Within HSE06, H at an interstitial site complexed with an O interstitial in cubic In<sub>2</sub>O<sub>3</sub> (charge 0, spin 1/2, about C1 symmetry, nucleus: In with 7 O at 2.16 to 2.39 Å and 1 H at 2.43 Å, 2.18 Å from the atom with the most spin) (remark: this charge is never the stable one) is found to have an e²Qq/h of ¹¹⁵In of 101 MHz, an EFG asymmetry parameter η of 0.76, a ∫(ρ↑ − ρ↓) dV over the atom's Voronoi cell of -0.003 electrons, an integrated s spin density inside the atomic PAW sphere of -0.005 electrons, an integrated p spin density inside the atomic PAW sphere of -0.004 electrons and a N<sub>d</sub>↑ − N<sub>d</sub>↓ in the atom's PAW sphere of 0.003 electrons.
a free-standing (110) slab of tetragonal (P42/nmc) ZrO<sub>2</sub> with 7 cation layers (indexed on a 3.6 × 3.6 × 5.2 Å cell, bare) was studied in one-shot HSE06 on r²SCAN+rVV10 orbitals and geometries (remark: this method missed its lab check; it may have no barrier to the lower form; only metastable; the k-mesh can miss a band edge), where its ionization energy from the bulk VBM averaged over both surfaces equals 8.82 eV.
Within r²SCAN+rVV10 on r²SCAN geometries, an Ir atom inserted into amorphous HfO<sub>2</sub> (charge +1, Fermi level at mid-gap, mean over cells' lowest sites) (remark: not checked against measurements; a learned potential made the glass; the glass settled further in some cells) is found to have a solution energy with bulk iridium as the reference state of 2.60 eV and a solution energy (atomic Ir reference) of -4.98 eV.
Within B2GP-PLYP-D3(BJ)//ωB97X-D3(BJ), the gas-phase dissociation MgEtCl → MgCl + C2H5 (remark: not checked against measurements) is found to have a BDE(0 K) of 2.33 eV.
an isolated pair of neutral Li and Hf atoms (lowest electronic state found, spin-unrestricted) was studied in scalar-relativistic ωB97M-V (remark: unlike r2SCAN's), where its number of spin-up minus spin-down electrons with the atoms 0.3 Å apart equals 3, its number of spin-up minus spin-down electrons with the atoms 0.45 Å apart equals 1 and its number of spin-up minus spin-down electrons with the atoms 1.8 Å apart equals 1.
Within PBEsol ΔSCF on r²SCAN+rVV10 geometries, a Cl atom (bonded to 3 Mo of the surface; one of 3 alike) of reacted MoOCl4 (split into ClMoO (on Mo) and 3 × Cl (on Mo)) on clean (110) surface of molybdenum (coverage 0.89 per nm²) (remark: its lab check passed, but had no case like this; other products may be lower) is found to have a Cl 2p3/2 binding energy (referenced to the Fermi level, calibrated to one measured line) of 199.39 eV.
Within r²SCAN, an O atom (bonded to 1 In and 3 Zn; 2.38 Å from the defect) at interstitial H (charge +1; as a hydroxyl; nearest metals Ga at 2.4 Å, Zn at 2.5 Å, Zn at 2.8 Å, Zn at 2.9 Å and Zn at 2.9 Å) in In-Ga-Zn oxide (amorphous, 1:3:2 metal atomic ratio) (remark: such values missed their lab check; a learned potential made the glass; the sign means little, as η is near 1) is found to have a C_Q(¹⁷O) of 1.82 MHz and an EFG asymmetry parameter η of 0.97.
Ti on Ga's site in ZnInGaO4 [R3m] was studied in r²SCAN with HSE06 band edges + a hydrogenic model with r²SCAN's band mass (remark: less sure for a partly filled d or f shell; the host's gap may be too narrow; this method missed its lab check), where its trap level E<sub>t</sub> − E<sub>v</sub> (+1/0) equals 3.00 eV and its trap depth E<sub>c</sub> − E<sub>t</sub> (+1/0) equals 0.03 eV.
the gas-phase dissociation WCl5(OH2) → WCl4(OH2) + Cl was studied in r²SCAN-D4//ωB97X-D3(BJ) (remark: not checked against measurements), where its BDE(0 K) equals 2.89 eV.
Within RPBE//r²SCAN+rVV10, the reaction CuH* + Cl* + H2(g) → CuH2* + HCl(g) at a top Cu atom (originally bonded to 4 Cl) on CuCl<sub>2</sub>(001) (1.67 nm² cell) (remark: not checked against measurements; a lower magnetic state may exist; a state may be metastable; an electron also moves, which the equation doesn't show; electrons also move or pair; includes a rearrangement of the surface; its electronic state is in doubt) is found to have a reaction energy ΔE for taking up the ligand of -0.30 eV.
The reaction H(g) → H(surface) on initially bare AlN(10-10), after adsorbing 6.5 H per nm² (0.93 nm² cell) was studied in rev-vdW-DF2//r²SCAN+rVV10 (remark: not checked against measurements), where its mean differential reaction energy over the range from zero to this coverage equals -3.24 eV.
Within r²SCAN ΔSCF on r²SCAN+rVV10 geometries, a C atom (bonded to 3 H and C) of intact adsorbed EtSH on dehydrated a-SiO<sub>2</sub> (strained, exposed Si sites, 1.4 free OH nm⁻²) (coverage 0.69 per nm²) (remark: its lab check passed, but had no case like this; one small patch, and a learned potential made the glass; the surface is metastable, as it has a lower form; at best metastable, as a reacted form is lower) is found to have a C 1s core ionization energy (relative to the vacuum level of the surface with no adsorbate, calibrated using one experimental peak) of 291.34 eV.
Within LC-ωPBE-D3(BJ)/SMD//B3LYP-D4, the wet chemical oxidation of the Si-Si bond of Si(SiH<sub>3</sub>)(OH)<sub>2</sub>-SiH<sub>3</sub> (Si cluster model) with aqueous H<sub>2</sub>O<sub>2</sub> (3 further explicit waters, etchant at 1 mol/L, multistep oxidation) (remark: this method missed its lab check) is found to have a Gibbs free energy of the reactant complex relative to the separated reactants at 25 °C of 22.8 kJ/mol, a relative Gibbs energy of intermediate 1 (adduct, 25 °C, separated reactants = 0) of 76.6 kJ/mol, a Gibbs free energy of the second transition state (H transfer) relative to the separated reactants at 25 °C of 85.3 kJ/mol, a Gibbs energy ΔG of the 2nd intermediate (addition complex) relative to the infinitely separated reactants at 25 °C of 51.3 kJ/mol, a Gibbs energy of the third transition state relative to the separated reactants (Si-O forms, Si-Si breaks, O-O breaks and 3 H transfers, 25 °C) of 106.0 kJ/mol and a G(product complex) − G(separated reactants) at 25 °C of -522.7 kJ/mol.
the reaction CH2OH* → CH2* + OH* on Ru/Si-terminated CsCl-type RuSi(110) was studied in rev-vdW-DF2, where its stretched C-O bond length in the TS geometry (bond breaking) equals 2.02 Å, its magnitude of the imaginary vibrational wavenumber at the saddle point, slab kept rigid equals 289 cm-1, its q<sub>Bader</sub>(ads) at the TS equals -0.69 e and its zero-point energy correction to the forward activation energy equals -0.08 eV.
the gas-phase dissociation Mg(NMe2)(OH)⁻ → Mg(NMe2)⁻ + OH was studied in ωB97M-V//ωB97X-D3(BJ) (remark: not checked against measurements), where its dissociation energy at 0 K equals 3.77 eV.
Within r²SCAN, a Ga atom (neighbours O at 1.82, 1.86, 1.86 and 1.87 Å; nearest metal Ga at 3.11 Å; 4.95 Å from the defect) at an O vacancy holding one H (charge 0; as H on metal; the missing O was bonded to 3 Ga; nearest metals Ga at 1.1 Å, Ga at 1.8 Å, Ga at 3.0 Å, Ga at 3.5 Å and Ga at 3.7 Å) in Ga<sub>2</sub>O<sub>3</sub> with an amorphous structure (remark: not checked against measurements; a learned potential made the glass; this method's Ga and In couplings were 30 to 70% too small in two measured radicals; the isotropic part lacks core polarization; this form is never the stable one in HSE06) is found to have an isotropic hyperfine parameter for ⁶⁹Ga of 13.3 MHz, a principal value of A(⁶⁹Ga) with the smallest magnitude of 12.7 MHz, a ⁶⁹Ga hyperfine principal value (intermediate in magnitude) of 12.8 MHz and a largest-magnitude principal value of the ⁶⁹Ga hyperfine tensor of 14.4 MHz.
a Si dangling bond (backed by three N) near the interface of Si3N4 on the polar faces of Al0.25Ga0.75N (5.1 Å into the amorphous Si3N4 from interface 2, the N face, (000-1), of Al0.25Ga0.75N against Si3N4, total charge 0, reaction: Si• + HF → Si-F + H) was studied in HISS + transition-state theory with a kT/h prefactor (remark: one path at one site in one model; a higher saddle may be missing; more than one step, with one saddle converged; not checked against measurements), where its common logarithm of the zero-point-corrected back-reaction rate in s⁻¹ at 125 °C equals 2.6 and its common logarithm of the zero-point-corrected back-reaction rate in s⁻¹ at 400 °C equals 7.0.
Within r²SCAN-D4//PBE0-D3(BJ), the gas-phase reaction Mo(EtCp)(CO)2(NO) + NH3 → Mo(NH2)(CO)2(NO) + EtCpH (remark: not checked against measurements) is found to have a ΔH_298K for the reaction of 194.5 kJ/mol.
Within r²SCAN with HSE06 band edges, C at the O position in YAG (Al<sub>5</sub>O<sub>12</sub>Y<sub>3</sub>) [Ia-3d, no. 230] (remark: a charge may not be stable; the host's gap may be too narrow) is found to have a trap level E<sub>t</sub> − E<sub>v</sub> (+2/+1) of 2.66 eV and a trap depth E<sub>c</sub> − E<sub>t</sub> (+2/+1) of 3.59 eV.
An O atom (neighbours Zn at 1.91 Å (which has 3 O), Zn at 2.01 Å (4 O), Zn at 2.05 Å (4 O), Zn at 2.08 Å (4 O); 3.82 Å from the defect) at an O vacancy holding one H (charge 0; as H on metal; the missing O was bonded to 5 Zn; nearest metals Zn at 2.0 Å, Zn at 2.2 Å, Zn at 2.2 Å, Zn at 2.4 Å and Zn at 2.4 Å) in a-GaZnO (Ga:Zn = 1:5) was studied in HSE06 on r²SCAN geometries (remark: a learned potential made the glass; it may ionize in a larger cell; this form is never the stable one in HSE06), where its local s spin magnetization inside the PAW sphere equals 0.006 electrons and its p component of the local spin magnetization in the PAW sphere equals 0.049 electrons.
The initial uptake of bis(diethylamino)silane after the inhibitor aniline (100 Pa; a full layer wherever it stays) on bare W(110) versus amorphous Si3N4 with 4.3 NH2 and 4.3 NH per nm² (precursor at 10 Pa) was studied in transition-state theory on optB88-vdW//r²SCAN+rVV10 (no better than guessing on published processes) (remark: r2SCAN+rVV10 missed its lab check on sticking probabilities; first steps on ideal surfaces, not a film's selectivity; one patch of a glass that a learned potential made; the slab has a lower form; this approach missed its lab check on selectivity; uptake on W(110) may be too high), where its log10 of the uptake selectivity for W(110) over Si<sub>3</sub>N<sub>4</sub> (ratio of rates) at 150 °C equals 11.4, its log10 of the uptake selectivity for W(110) over Si<sub>3</sub>N<sub>4</sub> (ratio of rates) at 250 °C equals 10.7 and its log10 of the uptake selectivity for W(110) over Si<sub>3</sub>N<sub>4</sub> (ratio of rates) at 350 °C equals 10.1.
Within LDA, Al<sub>0.67</sub>Sc<sub>0.33</sub>N (wurtzite), Y content 16.7% of cation sites ((0001) film at +3% biaxial strain, one quasi-random Al24Sc16Y8N48 cell) (remark: not checked against measurements) is found to have a longitudinal acoustic velocity along c (open circuit) of 7.04 km/s.
Ta on In's site in zinc-blende InP [F-43m] (charge +2, no free-carrier scattering, 1e20 defects/cm³) was studied in PBEsol (partly with r²SCAN force constants) + T-matrix and Boltzmann transport (remark: the same calculation in r2SCAN missed its lab check on dopants that give free carriers; the defect's scattering is probably a little low; from a small supercell, whose images affect the defect strongly), where its mean phonon-defect scattering rate at 0.5 THz (force-constant perturbation only) equals 0.079 ns⁻¹, its mean phonon-defect scattering rate at 1 THz (force-constant perturbation only) equals 2.9 ns⁻¹, its mean phonon-defect scattering rate at 1.5 THz (force-constant perturbation only) equals 42 ns⁻¹, its mean phonon-defect scattering rate at 2 THz (force-constant perturbation only) equals 67 ns⁻¹ and its mean phonon-defect scattering rate at 3 THz (force-constant perturbation only) equals 29 ns⁻¹.
Within r²SCAN, polar orthorhombic (Pca21) HfO2 with Ti on 6.25% of the cation sites (clamped to the polar phase's (001) plane at -1% biaxial strain, in its own lowest orientation, one quasi-random Hf30Ti2O64 cell) (remark: not checked against measurements) is found to have a relative energy with respect to the ferroelectric Pca2_1 film of 0.0 meV per formula unit.